Task: estimate the r²SCAN result for an O atom (bonded to 3 In and 1 Zn; 2.81 Å from the defect) at an O vacancy holding two H (charge 0; as two H on metals; the missing O was bonded to 2 Ga and 1 Zn; nearest metals Zn at 1.7 Å, Ga at 1.9 Å, Ga at 2.1 Å, Ga at 3.1 Å and Zn at 3.3 Å) in In-Ga-Zn oxide (amorphous, 1:2:1 metal atomic ratio) (remark: such values missed their lab check; a learned potential made the glass).
Answer: ¹⁷O quadrupole coupling C_Q (eQV_zz/h) 2.42 MHz and electric-field-gradient (EFG) asymmetry η 0.72

Task: estimate the rev-vdW-DF2 result for an ordered monolayer of the carboxylic acid C12H24O2 (R-COOH → RCOO* + H*, R = undecyl, H* on a surface anion) on bare rutile SnO2(110) (3.11 molecules per nm², 2 per cell) (remark: this kind of calculation missed its lab check; sensitive to the slab's thickness; such tilts were far too large).
Answer: average angle between the molecular tails and the surface normal 56.5 deg

Task: estimate the r2SCAN on HSE06 geometries result for Hf on Al's site next to Hf on Al's site in alpha-Al2O3 [R-3c] (charge -1, spin 1/2, about Ci symmetry, nucleus: O with 3 Al at 1.83 to 1.97 Å and 1 Hf at 2.07 Å, 2.07 Å from the atom with the most spin, mean of 2 alike) (remark: in a test radical the isotropic part was over 25% off the all-electron value).
Answer: ¹⁷O Fermi contact term -6.12 MHz and ¹⁷O dipolar hyperfine coupling T (A∥ = a_iso + 2T) -3.07 MHz

Task: estimate the HSE result for interstitial B in AlSb [F-43m].
Answer: r_min(B–Al), charge state q = -2 2.09 Å

Q: What does HSE give for a complex of a La dopant on a Zr site and a La dopant on a Zr site in monoclinic ZrO2 [P2_1/c, monoclinic] (charge -1, spin 1/2, about C1 symmetry, nucleus: O with 2 Zr at 2.18 Å and 1 La at 2.54 Å, with the most spin) (remark: this charge is never the stable one)?
A: The p-projected spin magnetization within the atom's PAW sphere is 0.667 electrons.

Q: What does harmonic transition-state theory on RPBE//rev-vdW-DF2 give for the elementary step Rh(CH2CHCH2)3* + * → Rh(CH2CHCH2)2(CH2CHCH)* + H* on Rh(111) (remark: the barrier may be far too high, as the path may not begin at the reactant's lowest pose; it probably has a faster way to split; the reactant is unbound in this method, so this means little)?
A: The decadic logarithm of the forward rate coefficient in s⁻¹ at 200 °C is 7.4, the decadic logarithm of the forward rate coefficient in s⁻¹ at 300 °C is 8.4 and the decadic logarithm of the forward rate coefficient in s⁻¹ at 400 °C is 9.2.

Task: estimate the r²SCAN result for Fe_i migration in hexagonal ZrB2 [P6/mmm, hexagonal] (remark: not checked against measurements).
Answer: Em in the (001) plane 1.46 eV, 3D migration barrier 1.72 eV, energy cost of the true interstitial over the most stable form, where it replaces a host atom on its site 0.74 eV and direct interstitial hopping barrier (no intermediate substitutional configuration) 0.72 eV

Task: estimate the r²SCAN result for O vacancy near the amorphous HfO2/amorphous SiO2 interface (0.8 Å into the amorphous SiO2 from interface 1) (remark: one site in one model; a nearby site is lower; a lower state of another sort isn't counted; the same calculation in HSE06 missed its lab check).
Answer: (+2/0) charge transition level above the a-HfO2 VBM 1.19 eV

Task: estimate the HISS result for a complex of a substitutional N atom and a substitutional Sn atom in c-Si (net spin 0 μB at charge +1 and 1 μB at charge 0) (remark: such values missed their lab check).
Answer: spectral width of the emission at T = 0 K (e⁻ capture, initial q = +1) 0.06 eV and free-to-bound emission linewidth at 0 K (hole capture in charge state 0) 0.17 eV

Task: estimate the LC-ωPBE-D3(BJ)/SMD//B3LYP-D4 result for the splitting of the Si–Si bond of the SiGe model cluster Si(OH)3-Si(GeH3)3 in water with OH⁻ as the etching species (3 further explicit waters, etchant at 1 mol/L, associative path) (remark: this method missed its lab check).
Answer: Gibbs free energy of the reactant complex relative to the separated reactants at 25 °C -11.9 kJ mol⁻¹, Gibbs free energy of the first transition state (Si-O bond formation and H transfer) relative to the separated reactants at 25 °C 44.1 kJ mol⁻¹, Gibbs free energy of the first intermediate (adduct) relative to the separated reactants at 25 °C 12.6 kJ mol⁻¹, Gibbs energy of the 2nd intermediate with respect to the infinitely separated reactants at 25 °C (bond ruptured, new group attached to the centre) -20.1 kJ mol⁻¹, ΔG‡ for H transfer via TS3 measured from the separated reactants at 25 °C -6.2 kJ mol⁻¹ and relative Gibbs energy of the post-reaction complex (25 °C, separated reactants as zero) -91.2 kJ mol⁻¹

Q: What does GGA-PBEsol give for the band of the O-H stretch of weakly hydrogen-bonded OH bonded to Si (the lower in wavenumber of 2 such; one mode per cell) at the reacting site after the step O-Hf(C5H5)(OH)2* + H2O → O-Hf(OH)3* + CpH (earlier: HfCp(NMe2)3 binds at O-H and loses NMe2 as HNMe2, then H2O replaces the grafted group's NMe2 with OH, releasing HNMe2 (twice)) on hydroxylated (101) face of α-cristobalite SiO2 with 4.9 OH nm⁻² present as single silanols (1.6 nm² cell) (remark: not checked against measurements; the product may have lower forms; rough, from few k-points)?
A: The in-plane IR intensity per cell (x + y) is 570 km/mol.

Q: What does HISS give for a Si vacancy near the interface of SiO2 on the (1-100) face of 4H-SiC (1.9 Å into the 4H-SiC from interface 1, at a site bonded to 4 C, Fermi level at the VBM of 4H-SiC, against Si) (remark: one site in one model; not checked against measurements)?
A: The formation energy for a defect charge of -1 is 9.85 eV, the formation energy for a defect charge of -2 is 12.74 eV, the formation energy for a defect charge of -3 is 16.22 eV and the formation energy for a defect charge of -4 is 20.39 eV.

Task: estimate the HSE result for interstitial H near the interface of Si3N4 on the polar faces of GaN (5.0 Å into the amorphous Si3N4 from interface 1, the Ga face, (0001), of GaN against Si3N4, bonded to 1 N at charge +1, bonded to 1 Si at charge -1, Fermi level at the VBM of GaN, against H2 molecules) (remark: one site in one model; not checked against measurements).
Answer: formation energy for a defect charge of 0 2.05 eV and formation energy for a defect charge of -1 3.46 eV

Task: estimate the DD-r2SCAN result for a complex of a Lu dopant on a Hf site and an Y dopant on a Hf site in monoclinic HfO2 [P2_1/c, monoclinic] (in its lowest form at each charge) (remark: not checked against measurements).
Answer: relaxation volume of the defect with charge 0 12.2 Å³, slope of the defect formation energy versus biaxial strain in the (001) plane (tensile positive) for charge state 0 -271 meV/% and strain derivative of the defect formation energy under uniaxial tension along [100], charge state 0 -128 meV/%

Q: What does HSE06//r2SCAN+rVV10 give for a single Na adatom on monolayer 1T-PtS2 (remark: the same calculation in r2SCAN+rVV10 missed its lab check on barriers; the program warned about an electronic state; may depend on the cell and k-mesh)?
A: The activation energy for adatom hopping along the easiest direction is 0.089 eV.

Q: What does r2SCAN-D4/SMD//B3LYP-D4 give for the Ge-Ge bond-breaking step in germanium etching by aqueous F⁻ (cluster model Ge(GeH3)(OH)2-GeH3) (4 further explicit waters, etchant at 1 mol/L, an alternative to the lowest path found, direct path with no adduct) (remark: this method missed its lab check; ωB97M-V's barriers for Ge and SiGe are far above those from measured etch rates)?
A: The Gibbs free energy of activation ΔG‡ at 25 °C for the greatest climb from the reactants or any previously reached minimum is 100.3 kJ mol⁻¹.

Q: What does RPBE//rev-vdW-DF2 give for the reaction HCOOH* → HCO* + OH* on Ru(0001) precovered with 3.1 Me-amd per nm² (1.59 nm² cell, Me-amd: N,N'-dimethylacetamidinate) (remark: not checked against measurements; an adsorbed state may be short-lived)?
A: The reaction energy with each species adsorbed separately is 0.32 eV.

Task: estimate the r²SCAN result for an O atom (bonded to 2 Ga and 2 Zn; 2.86 Å from the defect) at interstitial H (charge -1; as a hydroxyl; nearest metals Zn at 2.3 Å, Zn at 2.5 Å, Ga at 2.6 Å, Ga at 2.6 Å and Zn at 2.7 Å) in In-Ga-Zn oxide (amorphous, 1:3:6 metal atomic ratio) (remark: not checked against measurements; a learned potential made the glass; it may ionize in a larger cell; metals trap two of the electrons, and in HSE06 such forms are almost never as stable as charge +1; without the cell's charged background, about 0.2 eV higher per unit of positive charge; with the core hole its sign may differ).
Answer: O 1s binding energy shift without final-state effects, relative to the O average in the defect-free film 0.45 eV and O 1s BE shift (initial state only, same atom, defective minus pristine) -0.32 eV

Task: estimate the RPBE on r2SCAN geometries result for K diffusion by exchange with a vacancy in hexagonal Ti5Si3 [P6_3/mcm, hexagonal] (on Ti's site, paired with a vacancy of Ti) (remark: the same calculation in r2SCAN missed its lab check).
Answer: diffusion activation energy at constant vacancy concentration 2.22 eV

Q: What does DD-r2SCAN give for a complex of a Mg dopant on a Si site and a P dopant on a C site in 4H-SiC (on the quasi-cubic site of C and the quasi-cubic site of Si, net spin 1 μB at charge 0 and 0 μB at charge -1) (remark: such values missed their lab check)?
A: The Franck–Condon energy EFC in final charge state 0, from the ground-state geometry of initial charge state -1 is 0.38 eV, the Huang-Rhys parameter for charge state 0, from the relaxed geometry of charge state -1 is 6.0, the 1D effective phonon energy ħΩ, charge 0, 0/-1 CCD is 57 meV, the Franck–Condon energy EFC in final charge state -1, from the ground-state geometry of initial charge state 0 is 0.44 eV, the Huang-Rhys parameter for charge state -1, from the relaxed geometry of charge state 0 is 6.4 and the 1D effective phonon energy ħΩ, charge -1, 0/-1 CCD is 62 meV.

Task: estimate the r²SCAN result for a complex of a Ga dopant on a Hf site and a Si dopant on a Hf site in HfZrO4 [Pc, monoclinic] (polar orthorhombic phase, Hf and Zr in alternate (001) planes, charge -1, C1 symmetry, local vibrational mode: the 2nd highest of 3, mainly a stretch of O-Si) (remark: its lab check passed, but had no case like this).
Answer: harmonic vibrational wavenumber 881 cm-1, harmonic wavenumber for ²⁸Si → ³⁰Si isotopic substitution at the Si atom of the defect 876 cm-1 and harmonic LVM frequency with one ¹⁶O located 1.66 Å from the defect Si replaced by ¹⁸O 854 cm-1

Task: estimate the LAK on r2SCAN geometries result for an O atom (bonded to 1 In and 2 Ga; 2.31 Å from the defect) at an O vacancy holding two H (charge 0; as two H on metals; the missing O was bonded to 1 In and 2 Ga; nearest metals Ga at 1.6 Å, Ga at 2.1 Å, In at 2.4 Å, Ga at 3.2 Å and Ga at 3.6 Å) in amorphous indium gallium oxide with an atomic In:Ga ratio of 1:5 (remark: such values missed their lab check; a learned potential made the glass).
Answer: ¹⁷O quadrupole coupling C_Q (eQV_zz/h) 4.52 MHz

Q: What does r2SCAN ΔSCF on HSE06 geometries give for an O atom (bonded to 3 Zr at 2.02 to 2.25 Å; 4.0 Å from the defect's centre; 4.8 Å into the amorphous ZrO2 from the interface) at interstitial H (charge -1; 2.0 Å into the amorphous ZrO2 from the interface) in a stack of a-ZrO2/a-Al2O3 stack (remark: atoms' shifts narrowly missed their lab check; one small model of the interface)?
A: The XPS binding-energy shift of O 1s from the same atom's defect-free value is -0.34 eV.

Q: What does r2SCAN+rVV10 give for the reaction Si-O + CH3OH → Si-OCH3 + H-O of one molecule with one Si-O bond in phosphosilicate glass (PSG) with P:Si = 1:8 (Si32P4O74 model) (at one 1.63 Å bond picked for a low transition state, with the attacked Si bonded to 4 O, and the leaving O to 1 P and 1 Si at an angle of 155° to the bond, at the transition state) (remark: the glass is a bond-switching model)?
A: The Si–O distance (attacked atom to leaving atom) is 2.53 Å, the Si···O separation of the attacked centre and the guest molecule's O is 1.74 Å, the separation of the migrating hydrogen from the molecule-derived oxygen is 1.01 Å and the separation between the departing oxygen and the hydrogen being transferred is 1.69 Å.